Relaxed structures from a DFT study of N on O's site near the interface of Al2O3 on Al0.25Ga0.75N(0001)

They can include metastable forms and reference structures, such as a clean host or a free molecule. Learned potentials proposed many of the starting structures, and made any amorphous part.

A periodic cell (Al71Ga56H4N76O78, charge -1), relaxed in r2SCAN:
285
Lattice="11.4785 0 0 -0.4415 11.47 0 -0.3357 -0.4538 23.5157" pbc="T T T"
N 3.48 0.886 0.019
N 5.571 3.173 0.048
N 2.522 4.001 0.102
N 10.943 4.783 0.137
N 7.834 5.488 0.084
N 0.795 10.088 0.066
N 0.349 1.682 0.201
N 8.715 2.399 0.16
N 4.703 6.292 0.229
N 6.912 8.597 0.203
N 6.527 0.163 0.325
N 1.73 7.08 0.289
N 10.027 7.848 0.309
N 3.945 9.33 0.269
N 9.11 10.934 0.319
Al 5.163 1.455 0.732
Ga 2.175 2.183 0.718
Ga 7.337 3.715 0.703
Ga 10.468 2.999 0.767
Ga 4.311 4.459 0.768
Ga 1.22 5.25 0.809
Ga 9.565 6.006 0.812
Ga 6.534 6.766 0.795
Ga 0.339 8.347 0.847
Ga 2.557 10.622 0.763
Ga 10.951 11.337 0.806
Al 8.275 0.718 0.884
Al 3.477 7.577 0.86
Ga 8.664 9.099 0.893
Al 5.658 9.838 0.876
N 5.16 1.388 2.676
N 2.143 2.166 2.697
N 10.504 2.963 2.715
N 7.388 3.721 2.697
N 4.304 4.484 2.729
N 6.515 6.795 2.746
N 3.387 7.557 2.744
N 2.541 10.665 2.724
N 10.938 11.367 2.749
N 8.23 0.679 2.762
N 1.231 5.298 2.761
N 9.602 6.011 2.766
N 0.381 8.3 2.791
N 8.716 9.09 2.813
N 5.651 9.89 2.758
Al 6.493 0.181 3.349
Al 3.431 0.928 3.338
Ga 5.626 3.188 3.326
Ga 2.538 3.969 3.349
Ga 0.357 1.692 3.359
Ga 8.723 2.469 3.365
Ga 10.94 4.743 3.384
Ga 7.823 5.497 3.368
Ga 4.742 6.278 3.358
Al 1.671 7.04 3.379
Ga 10.057 7.804 3.387
Ga 6.945 8.577 3.412
Ga 3.858 9.362 3.356
Ga 0.797 10.109 3.397
Ga 9.154 10.888 3.398
N 6.514 0.173 5.245
N 3.395 0.888 5.251
N 0.303 1.713 5.313
N 8.774 2.468 5.318
N 5.636 3.206 5.28
N 2.535 3.967 5.298
N 10.917 4.697 5.342
N 7.802 5.536 5.319
N 4.788 6.307 5.312
N 1.655 7.028 5.274
N 10.023 7.83 5.337
N 3.831 9.381 5.303
N 0.816 10.118 5.34
N 9.162 10.831 5.348
N 6.981 8.555 5.36
Ga 8.277 0.674 5.938
Ga 5.165 1.422 5.908
Ga 7.405 3.723 5.93
Ga 4.312 4.498 5.895
Ga 9.597 6.016 5.932
Al 6.521 6.799 5.918
Ga 3.421 7.573 5.92
Ga 0.338 8.319 5.94
Al 8.724 9.079 5.939
Ga 5.625 9.863 5.923
Al 2.54 10.624 5.929
Ga 11.38 -0.091 5.967
Ga 2.089 2.18 5.952
Al 10.496 2.949 5.955
Ga 1.213 5.246 5.954
N 5.151 1.435 7.849
N 4.267 4.485 7.829
N 6.526 6.799 7.804
N 8.742 9.09 7.831
N 2.557 10.594 7.822
N -0.066 -0.064 7.919
N 8.282 0.699 7.892
N 2.05 2.212 7.919
N 10.491 2.893 7.86
N 7.431 3.686 7.878
N 1.245 5.214 7.92
N 9.609 5.998 7.872
N 3.429 7.613 7.867
N 0.339 8.305 7.883
N 5.578 9.87 7.866
Ga 4.75 6.286 8.425
Ga 6.495 0.191 8.514
Ga 3.39 0.906 8.524
Al 8.745 2.441 8.485
Ga 5.618 3.219 8.457
Al 2.568 3.954 8.478
Ga 10.905 4.703 8.516
Ga 7.826 5.509 8.482
Ga 1.673 7.042 8.507
Ga 10.05 7.785 8.509
Ga 6.952 8.612 8.456
Al 3.848 9.371 8.476
Ga 0.8 10.083 8.548
Ga 9.189 10.876 8.516
Al 0.323 1.674 8.554
N 4.758 6.265 10.342
N 8.777 2.461 10.366
N 5.591 3.252 10.383
N 2.655 3.961 10.367
N 7.794 5.52 10.428
N 10.051 7.751 10.448
N 6.922 8.694 10.388
N 3.847 9.408 10.365
N 6.459 0.211 10.461
N 3.361 0.861 10.475
N 0.291 1.659 10.485
N 10.88 4.679 10.484
N 1.692 7.02 10.466
N 0.837 10.024 10.507
N 9.209 10.87 10.458
Ga 7.386 3.692 10.949
Ga 1.25 5.184 10.891
Al 4.371 4.539 10.994
Ga 6.489 6.858 10.977
Ga 3.488 7.595 10.971
Ga 8.738 9.097 11.012
Al 5.579 9.925 10.998
Ga 8.273 0.676 11.081
Ga 5.102 1.5 11.09
Ga 2.089 2.206 11.075
Al 10.467 2.91 11.082
Ga 9.541 5.995 11.141
Al 2.537 10.582 11.131
Ga -0.061 -0.198 11.206
Ga 0.335 8.23 11.157
H 8.326 0.658 12.616
O 4.746 4.741 12.749
O 1.249 5.003 12.701
O 6.572 7.362 12.742
O 5.3 9.999 12.729
O 7.294 3.298 12.768
O 3.895 7.509 12.769
O 9.053 8.941 12.832
O 4.698 1.912 12.886
O 1.81 2.411 12.9
O 10.392 2.963 12.901
O 2.535 10.724 12.921
O 8.993 6.102 12.964
O 0.219 7.817 13.03
O -0.26 10.678 13.012
Al 5.598 3.279 13.647
Al 8.133 7.632 13.566
Al 8.746 2.84 13.749
Al 5.289 8.39 13.689
Al 0.528 3.645 13.756
Al 4.045 6.05 13.774
Al 0.862 6.328 13.816
Al 4.118 10.91 13.849
Al 10.571 9.149 13.956
Al 1.138 11.017 14.229
Al 2.917 2.301 14.296
Al 9.451 5.633 14.648
O 2.479 6.185 14.634
O 8.691 1.292 14.66
N -0.235 5.157 14.718
O 6.951 8.617 14.743
O 5.601 0.429 14.894
O 4.136 3.557 14.858
O 5.096 6.825 14.939
O 9.616 7.576 14.935
O 4.258 9.413 14.855
O 3.15 0.609 15.005
O 8.919 3.988 15.03
O 6.641 2.945 15.131
O 0.689 9.474 15.135
O 9.448 10.211 15.137
O 0.483 0.66 15.164
O 1.481 3.001 15.231
Al 10.196 0.47 15.295
Al 7.057 1.165 15.495
O 7.569 5.945 15.577
Al 7.938 9.643 15.824
Al 6.5 7.293 16.004
Al 7.471 4.221 16.163
Al 4.546 0.792 16.377
Al 2.478 6.469 16.361
Al 0.687 1.993 16.53
Al -0.126 5.171 16.533
Al 4.103 9.139 16.544
O 7.266 11.086 16.47
Al 4.317 3.902 16.587
O 10.362 1.541 16.694
O 0.775 6.701 16.747
O 2.685 8.162 16.738
Al 9.557 7.603 16.755
Al 0.932 8.778 16.772
O 9.783 5.889 17.047
O 7.954 8.276 16.971
O 6.158 1.418 17.112
O 3.804 2.296 17.14
O 5.895 4.481 17.234
O 5.353 8.025 17.24
O 3.183 5.146 17.291
O 0.136 3.652 17.42
O 10.698 8.785 17.37
O 4.009 10.72 17.355
O 8.512 3.832 17.664
Al 9.522 2.443 17.921
Al 7.137 0.333 17.986
O 1.532 1.348 18.039
O 1.536 9.722 18.33
O 8.499 1.151 18.638
Al 9.054 5.381 18.671
Al 3.256 2.223 18.823
Al 5.069 7.612 18.941
Al 1.52 -0.141 19.052
Al 5.872 4.562 19.052
Al 10.213 9.165 19.059
O 9.644 7.213 19.216
O 5.907 10.752 19.156
O -0.642 10.927 19.181
O 10.573 2.154 19.349
Al 0.318 3.433 19.263
O 2.152 3.607 19.28
Al 2.918 5.256 19.257
O 4.635 5.943 19.289
O 3.756 8.753 19.319
O 8.659 10.086 19.255
Al 4.101 10.586 19.252
O 1.653 6.57 19.354
Al 9.874 0.442 19.543
O 3.399 0.514 19.489
O 4.802 3.191 19.539
O 10.672 4.899 19.472
Al 1.954 8.382 19.543
O 7.492 5.141 19.619
Al -0.195 6.621 19.807
O 6.492 8.028 19.824
Al 7.1 9.624 19.753
O 0.145 8.461 20.018
O 1.587 -0.367 21.012
O 6.715 2.002 21.225
O 0.528 3.519 21.2
O 3.025 5.077 21.191
O 3.994 10.543 21.229
O 9.325 0.576 21.279
O 3.404 2.205 21.432
Al 5.218 2.852 21.417
O 2.065 8.569 21.375
Al 3.17 0.375 21.547
O 8.931 3.777 21.475
O 5.764 4.678 21.452
Al 7.56 5.045 21.548
O 10.841 6.262 21.542
O 7.223 9.69 21.524
O 7.983 6.832 21.643
O 4.825 7.555 21.621
O 10.001 9.207 21.616
Al 0.481 9.51 21.633
Al 2.228 3.561 21.718
Al 10.596 4.446 21.748
Al 8.329 2.052 21.784
Al 6.614 8 21.775
Al 4.453 5.819 21.884
Al 3.679 8.925 21.917
Al 9.606 7.457 21.98
Al 8.748 10.424 22.009
H 0.002 1.21 22.695
H 6.215 -0.316 22.815
H 1.367 6.645 22.784

A periodic cell (Al71Ga56H4N76O78, net moment 1 μB), relaxed in r2SCAN:
285
Lattice="11.4785 0 0 -0.4415 11.47 0 -0.3357 -0.4538 23.5157" pbc="T T T"
N 3.501 0.892 0.02
N 5.59 3.182 0.041
N 8.73 2.407 0.15
N 2.532 4.004 0.111
N 10.959 4.798 0.144
N 7.853 5.498 0.068
N 0.811 10.098 0.057
N 0.363 1.69 0.198
N 4.722 6.297 0.204
N 6.931 8.601 0.188
N 6.543 0.169 0.317
N 1.743 7.085 0.274
N 10.052 7.849 0.306
N 3.959 9.335 0.259
N 9.127 10.933 0.316
Al 5.182 1.464 0.732
Ga 2.19 2.184 0.722
Ga 7.354 3.723 0.696
Ga 10.479 3.003 0.764
Ga 4.328 4.467 0.761
Ga 1.237 5.258 0.815
Ga 9.575 6.013 0.817
Ga 6.547 6.771 0.784
Al 3.494 7.58 0.846
Ga 0.362 8.359 0.845
Ga 2.574 10.63 0.761
Ga 10.966 11.345 0.805
Al 8.29 0.723 0.877
Ga 8.679 9.101 0.889
Al 5.674 9.842 0.866
N 5.171 1.395 2.674
N 2.152 2.17 2.697
N 10.511 2.969 2.71
N 7.397 3.728 2.691
N 4.314 4.491 2.721
N 6.522 6.8 2.737
N 3.396 7.561 2.731
N 5.661 9.895 2.749
N 2.552 10.67 2.72
N 10.947 11.374 2.747
N 8.238 0.685 2.755
N 1.239 5.304 2.761
N 9.607 6.017 2.764
N 0.391 8.308 2.786
N 8.724 9.094 2.807
Al 6.501 0.185 3.344
Al 3.442 0.933 3.337
Ga 5.636 3.195 3.323
Ga 2.549 3.975 3.344
Ga 3.869 9.366 3.349
Ga 0.365 1.699 3.355
Ga 8.73 2.474 3.361
Ga 10.946 4.748 3.379
Ga 7.828 5.503 3.365
Ga 4.75 6.283 3.352
Al 1.68 7.047 3.373
Ga 10.065 7.81 3.381
Ga 6.951 8.582 3.407
Ga 0.807 10.117 3.392
Ga 9.159 10.894 3.391
N 6.513 0.175 5.243
N 3.4 0.894 5.252
N 0.306 1.722 5.31
N 8.773 2.471 5.318
N 5.639 3.21 5.28
N 2.541 3.972 5.294
N 10.916 4.702 5.335
N 7.802 5.541 5.317
N 4.789 6.311 5.309
N 1.656 7.033 5.268
N 10.021 7.835 5.33
N 3.834 9.385 5.299
N 0.82 10.127 5.336
N 9.16 10.837 5.342
N 6.978 8.56 5.358
Ga 8.272 0.676 5.936
Ga 5.17 1.425 5.907
Ga 2.094 2.187 5.946
Al 10.495 2.955 5.948
Ga 7.406 3.729 5.927
Ga 4.316 4.503 5.894
Ga 1.213 5.247 5.939
Ga 9.597 6.021 5.923
Al 6.522 6.804 5.915
Ga 3.421 7.578 5.91
Ga 0.335 8.326 5.924
Al 8.722 9.085 5.93
Ga 5.623 9.868 5.925
Al 2.546 10.63 5.924
Ga 11.378 -0.083 5.951
N 4.267 4.49 7.835
N 6.522 6.804 7.804
N 8.733 9.094 7.824
N 2.561 10.601 7.823
N -0.077 -0.054 7.902
N 8.264 0.699 7.895
N 5.152 1.437 7.854
N 2.053 2.221 7.92
N 10.485 2.899 7.856
N 7.428 3.691 7.881
N 1.236 5.211 7.906
N 9.604 6.001 7.867
N 3.416 7.614 7.861
N 0.326 8.315 7.866
N 5.567 9.872 7.878
Ga 4.744 6.296 8.414
Ga 6.48 0.19 8.536
Ga 3.393 0.916 8.519
Al 0.32 1.681 8.533
Al 8.74 2.439 8.476
Ga 5.617 3.22 8.456
Al 2.564 3.969 8.475
Ga 10.899 4.708 8.508
Ga 7.824 5.514 8.479
Ga 1.649 7.039 8.471
Ga 10.037 7.789 8.492
Ga 6.946 8.617 8.452
Al 3.837 9.363 8.477
Ga 0.792 10.098 8.511
Ga 9.18 10.88 8.5
N 4.746 6.286 10.34
N 8.771 2.45 10.359
N 5.59 3.25 10.39
N 2.648 3.992 10.375
N 7.789 5.527 10.433
N 1.632 7.016 10.422
N 10.03 7.755 10.437
N 6.914 8.696 10.39
N 3.821 9.372 10.385
N 9.194 10.873 10.443
N 6.423 0.199 10.508
N 3.361 0.874 10.484
N 0.293 1.666 10.462
N 10.866 4.68 10.488
N 0.827 10.054 10.464
Ga 7.393 3.693 10.934
Ga 1.216 5.185 10.902
Ga 3.426 7.546 10.944
Ga 2.079 2.226 11.042
Al 4.382 4.558 10.99
Ga 6.479 6.862 10.965
Ga 8.729 9.103 11.003
Al 5.555 9.893 11.018
Ga 8.26 0.67 11.081
Ga 5.078 1.522 11.123
Al 10.466 2.905 11.06
Ga 0.306 8.278 11.077
Al 2.522 10.586 11.102
Ga -0.078 -0.181 11.171
Ga 9.536 6 11.159
H 8.328 0.629 12.615
O 4.884 4.779 12.698
O 6.496 7.384 12.734
O 7.347 3.28 12.758
O 1.246 5.149 12.757
O 3.33 7.15 12.798
O 9.055 8.913 12.825
O 5.217 9.879 12.752
O 1.851 2.507 12.869
O 10.441 2.947 12.865
O 2.525 10.733 12.893
O 4.63 2.053 12.956
O 8.966 6.117 12.981
O 0.354 7.952 12.98
O -0.282 10.698 12.967
Al 1.62 6.776 13.395
Al 8.1 7.625 13.547
Al 5.693 3.358 13.615
Al 8.825 2.833 13.708
Al 0.615 3.678 13.739
Al 5.342 8.372 13.807
Al 10.582 9.138 13.939
Al 4.07 10.841 13.882
Al 4.052 5.769 13.973
Al 1.126 11.084 14.133
Al 3.031 2.359 14.219
O 8.716 1.301 14.64
Al 9.389 5.696 14.711
O 5.635 0.361 14.84
O 4.161 3.903 14.823
N -0.386 4.897 14.766
O 2.447 6.113 14.822
O 6.969 8.605 14.761
O 5.101 6.849 14.882
O 4.175 9.336 14.878
O 3.199 0.639 14.955
O 0.485 0.735 15.039
O 8.933 3.972 15.007
O 9.672 7.573 14.981
O 6.608 2.931 15.135
O 0.754 9.591 15.104
O 9.487 10.193 15.098
Al 10.21 0.448 15.244
O 1.596 3.014 15.228
Al 7.081 1.124 15.455
O 7.516 5.9 15.477
Al 8.016 9.591 15.843
Al 6.524 7.262 16.026
Al 7.481 4.185 16.161
Al 4.58 0.767 16.341
O 7.321 11.05 16.44
Al 0.731 1.942 16.468
Al 2.281 6.397 16.526
Al 4.352 3.976 16.605
Al -0.257 4.978 16.583
Al 4.022 9.059 16.582
O 10.412 1.365 16.72
O 2.521 8.135 16.779
Al 0.968 9.113 16.783
O 9.632 5.771 16.91
Al 9.649 7.546 16.907
O 3.869 2.33 17.05
O 0.629 6.394 16.98
O 7.986 8.209 16.966
O 6.183 1.36 17.071
O 5.314 7.963 17.224
O 5.939 4.52 17.251
O 10.769 8.875 17.314
O 3.992 10.691 17.316
O 0.02 3.459 17.413
O 3.22 5.161 17.37
O 8.52 3.722 17.642
Al 9.629 2.389 17.889
Al 7.195 0.31 17.954
O 1.607 1.327 17.968
O 1.583 9.826 18.361
O 8.537 1.136 18.628
Al 9.042 5.283 18.595
Al 3.277 2.234 18.74
O 9.724 7.216 18.924
Al 5.084 7.605 18.952
Al 10.276 9.224 19.016
Al 1.555 -0.07 19.099
Al 5.892 4.569 19.08
O 5.931 10.737 19.114
O 2.144 3.588 19.24
O 8.695 10.072 19.229
Al 4.119 10.602 19.228
O -0.604 10.955 19.202
Al 0.323 3.41 19.279
O 10.698 4.895 19.334
Al 2.95 5.233 19.287
O 4.667 5.946 19.341
O 3.77 8.762 19.27
O 10.606 2.119 19.392
O 1.72 6.58 19.382
O 3.44 0.555 19.476
O 4.793 3.204 19.509
Al 1.976 8.391 19.527
Al 9.887 0.437 19.556
O 7.533 5.131 19.597
Al -0.163 6.608 19.67
Al 7.129 9.623 19.733
O 6.52 8.029 19.803
O 0.159 8.454 19.961
O 1.614 -0.328 21.02
O 6.729 2.015 21.206
O 0.542 3.565 21.19
O 3.053 5.05 21.191
O 4.012 10.55 21.204
O 9.33 0.565 21.283
Al 5.229 2.855 21.414
O 5.798 4.679 21.419
O 10.803 6.259 21.423
O 2.076 8.604 21.352
O 3.426 2.217 21.452
O 8.961 3.781 21.462
Al 7.596 5.051 21.537
O 7.249 9.692 21.503
Al 3.206 0.395 21.555
O 8.018 6.847 21.609
O 4.84 7.573 21.6
O 10.031 9.204 21.6
Al 0.5 9.531 21.623
Al 2.241 3.558 21.738
Al 8.343 2.054 21.772
Al 10.609 4.461 21.776
Al 6.637 8.007 21.761
Al 4.481 5.826 21.854
Al 3.692 8.94 21.912
Al 9.637 7.46 21.99
Al 8.768 10.417 22.01
H 0.017 1.212 22.692
H 6.23 -0.307 22.806
H 1.38 6.647 22.768

A periodic cell (Al71Ga56H4N76O78, net moment 1 μB), relaxed in r2SCAN:
285
Lattice="11.4785 0 0 -0.4415 11.47 0 -0.3357 -0.4538 23.5157" pbc="T T T"
N 3.495 0.89 0.015
N 5.58 3.178 0.032
N 8.727 2.402 0.149
N 2.525 4.005 0.105
N 7.846 5.492 0.064
N 0.806 10.09 0.059
N 0.358 1.684 0.197
N 10.954 4.789 0.154
N 4.71 6.292 0.201
N 6.924 8.596 0.183
N 6.539 0.165 0.312
N 1.735 7.08 0.276
N 10.044 7.841 0.314
N 3.952 9.329 0.254
N 9.12 10.928 0.314
Al 5.177 1.458 0.728
Ga 2.185 2.183 0.719
Ga 7.348 3.718 0.694
Ga 10.475 2.994 0.771
Ga 4.321 4.463 0.762
Ga 1.233 5.256 0.822
Ga 9.566 6.006 0.824
Ga 6.539 6.766 0.78
Al 3.487 7.576 0.848
Ga 2.57 10.625 0.76
Ga 10.96 11.339 0.806
Al 8.286 0.719 0.877
Ga 0.355 8.353 0.851
Ga 8.671 9.097 0.892
Al 5.668 9.838 0.862
N 5.171 1.392 2.668
N 2.152 2.169 2.693
N 10.512 2.966 2.714
N 7.397 3.725 2.686
N 4.313 4.488 2.72
N 6.522 6.796 2.732
N 3.395 7.558 2.731
N 5.661 9.892 2.745
N 2.551 10.667 2.718
N 10.947 11.369 2.746
N 8.239 0.682 2.754
N 1.24 5.302 2.765
N 9.607 6.013 2.768
N 0.391 8.303 2.789
N 8.724 9.091 2.808
Al 6.503 0.182 3.341
Al 3.442 0.931 3.334
Ga 5.637 3.192 3.321
Ga 2.549 3.972 3.348
Ga 3.869 9.363 3.348
Ga 0.366 1.694 3.358
Ga 8.73 2.471 3.362
Ga 10.947 4.745 3.386
Ga 7.827 5.5 3.366
Ga 4.751 6.281 3.352
Al 1.682 7.045 3.379
Ga 10.066 7.808 3.387
Ga 6.951 8.578 3.406
Ga 0.807 10.113 3.395
Ga 9.161 10.89 3.394
N 6.522 0.176 5.238
N 3.405 0.892 5.246
N 0.311 1.718 5.31
N 8.78 2.473 5.315
N 5.646 3.211 5.275
N 2.544 3.972 5.296
N 10.924 4.702 5.341
N 7.808 5.539 5.316
N 4.796 6.311 5.307
N 1.663 7.032 5.272
N 10.031 7.835 5.334
N 3.84 9.383 5.295
N 0.824 10.122 5.337
N 9.168 10.835 5.344
N 6.988 8.557 5.354
Ga 8.282 0.678 5.934
Ga 5.176 1.426 5.901
Ga 2.098 2.184 5.945
Ga 7.413 3.728 5.929
Ga 4.322 4.501 5.891
Ga 9.602 6.021 5.928
Al 6.529 6.803 5.915
Ga 3.429 7.577 5.915
Ga 0.345 8.323 5.936
Al 8.731 9.083 5.935
Ga 5.633 9.867 5.917
Al 2.551 10.628 5.921
Ga 11.387 -0.087 5.96
Al 10.502 2.953 5.951
Ga 1.221 5.25 5.95
N 5.162 1.441 7.845
N 4.276 4.488 7.826
N 6.534 6.804 7.802
N 8.748 9.093 7.828
N 2.567 10.599 7.815
N -0.061 -0.058 7.913
N 8.285 0.706 7.89
N 2.059 2.218 7.915
N 10.496 2.899 7.858
N 7.439 3.694 7.882
N 1.25 5.219 7.921
N 9.614 6.006 7.869
N 3.434 7.617 7.863
N 0.344 8.308 7.88
N 5.586 9.876 7.862
Ga 4.757 6.291 8.415
Ga 6.499 0.196 8.517
Ga 3.403 0.912 8.508
Al 0.329 1.681 8.541
Al 8.752 2.446 8.482
Ga 5.627 3.223 8.454
Al 2.576 3.96 8.468
Ga 10.905 4.711 8.509
Ga 7.836 5.518 8.483
Ga 1.679 7.048 8.502
Ga 10.054 7.789 8.507
Ga 6.957 8.618 8.45
Al 3.857 9.374 8.467
Ga 0.808 10.089 8.529
Ga 9.192 10.881 8.503
N 4.763 6.271 10.333
N 8.787 2.467 10.37
N 5.601 3.257 10.386
N 2.66 3.969 10.364
N 7.806 5.532 10.437
N 6.927 8.7 10.386
N 3.854 9.409 10.359
N 9.209 10.877 10.445
N 6.459 0.216 10.473
N 3.375 0.868 10.463
N 0.299 1.67 10.478
N 10.877 4.691 10.481
N 1.692 7.023 10.472
N 10.055 7.755 10.453
N 0.845 10.032 10.488
Ga 7.396 3.702 10.94
Ga 1.247 5.185 10.868
Ga 2.101 2.206 11.042
Al 4.38 4.548 10.983
Ga 6.49 6.865 10.966
Ga 3.492 7.597 10.963
Ga 8.741 9.105 11
Al 5.583 9.924 11.002
Ga 8.278 0.681 11.078
Ga 5.104 1.511 11.097
Al 10.477 2.923 11.072
Ga 0.337 8.246 11.14
Al 2.547 10.588 11.102
Ga -0.061 -0.193 11.171
Ga 9.542 6.005 11.169
H 8.338 0.665 12.613
O 4.752 4.754 12.736
O 1.198 4.974 12.691
O 6.566 7.359 12.735
O 5.293 9.972 12.736
O 7.322 3.333 12.769
O 3.876 7.495 12.767
O 9.053 8.947 12.826
O 4.68 1.969 12.9
O 1.854 2.388 12.886
O 10.439 2.987 12.911
O 2.546 10.745 12.892
O 9.015 6.118 13.023
O 0.214 7.831 13.036
O -0.263 10.676 12.969
Al 5.631 3.318 13.638
Al 8.121 7.654 13.551
Al 8.773 2.867 13.748
Al 0.616 3.55 13.706
Al 5.274 8.364 13.689
Al 4.03 6.037 13.774
Al 0.856 6.336 13.759
Al 10.564 9.163 13.944
Al 4.114 10.867 13.853
Al 1.144 11.074 14.139
Al 3.013 2.303 14.256
O 8.716 1.31 14.646
O 2.44 6.172 14.613
N -0.272 5.174 14.725
O 6.949 8.597 14.749
Al 9.331 5.739 14.797
O 5.608 0.407 14.866
O 4.176 3.6 14.857
O 5.079 6.819 14.929
O 4.216 9.376 14.86
O 3.158 0.616 14.99
O 0.468 0.714 15.049
O 8.997 3.998 15.045
O 9.605 7.605 15.008
O 6.687 2.931 15.113
O 0.727 9.581 15.1
O 9.464 10.196 15.111
O 1.513 3.01 15.225
Al 10.192 0.446 15.251
Al 7.075 1.13 15.467
O 7.517 5.895 15.541
Al 7.973 9.596 15.826
Al 6.486 7.275 16
Al 7.474 4.174 16.18
Al 4.56 0.767 16.362
Al 2.396 6.399 16.357
O 7.297 11.061 16.439
Al 0.705 1.904 16.487
Al 4.04 9.078 16.546
Al 4.346 3.903 16.591
Al -0.275 4.942 16.553
O 10.39 1.346 16.737
O 0.705 6.35 16.709
O 2.546 8.127 16.733
Al 0.98 9.085 16.762
O 9.668 5.796 16.907
Al 9.596 7.575 16.919
O 7.953 8.243 16.987
O 6.174 1.382 17.083
O 3.835 2.288 17.118
O 5.309 7.984 17.224
O 5.926 4.457 17.251
O 3.225 5.148 17.283
O 10.791 8.823 17.331
O 3.986 10.687 17.329
O -0.005 3.447 17.393
O 8.531 3.74 17.647
Al 9.608 2.383 17.898
Al 7.172 0.315 17.96
O 1.566 1.319 17.996
O 1.571 9.803 18.351
O 8.518 1.134 18.638
Al 9.037 5.294 18.6
Al 3.276 2.229 18.797
O 9.694 7.203 18.936
Al 5.07 7.601 18.938
Al 10.274 9.226 19.019
Al 1.547 -0.09 19.1
Al 5.875 4.555 19.073
O 5.922 10.729 19.117
O 2.131 3.604 19.21
Al 2.922 5.247 19.23
O 8.691 10.066 19.227
Al 4.109 10.584 19.232
O -0.613 10.948 19.2
Al 0.313 3.407 19.273
O 10.707 4.905 19.303
O 4.641 5.936 19.295
O 1.661 6.578 19.292
O 3.752 8.747 19.281
O 10.589 2.122 19.395
O 3.42 0.532 19.49
O 4.79 3.19 19.532
Al 1.957 8.381 19.518
Al 9.876 0.431 19.556
O 7.518 5.126 19.592
Al -0.196 6.609 19.702
Al 7.123 9.607 19.72
O 6.504 8.016 19.799
O 0.14 8.446 19.974
O 1.602 -0.353 21.022
O 6.726 2.018 21.21
O 0.532 3.569 21.18
O 3.023 5.073 21.163
O 3.999 10.537 21.207
O 9.324 0.558 21.282
O 2.062 8.571 21.347
O 3.398 2.217 21.433
Al 5.223 2.853 21.421
O 5.78 4.684 21.415
O 10.781 6.244 21.433
O 8.956 3.778 21.458
Al 7.582 5.047 21.535
O 7.242 9.682 21.493
Al 3.191 0.384 21.553
O 8.006 6.84 21.607
O 4.829 7.561 21.595
O 10.019 9.193 21.608
Al 0.49 9.514 21.633
Al 2.23 3.573 21.734
Al 8.34 2.049 21.773
Al 10.599 4.447 21.797
Al 6.624 8 21.756
Al 4.458 5.822 21.852
Al 3.678 8.925 21.906
Al 9.618 7.454 22.003
Al 8.756 10.409 22.009
H 0.009 1.206 22.691
H 6.227 -0.312 22.802
H 1.376 6.644 22.771
